| formula | case | method | remark | net spin on all the Hf atoms [electrons] | net spin on all the N atoms [electrons] | net spin on all the O atoms [electrons] | net spin on all the Y atoms [electrons] |
|---|---|---|---|---|---|---|---|
| monoclinic hafnium oxide | N_O-Y_Hf, charge -1, spin 1/2, on the O site with 4 Hf at a mean 2.20 Å, about C1 symmetry | DD-PBE0 on HSE06 geometries | this charge is never the stable one | -0.01 | 0.81 | 0.17 | 0.03 |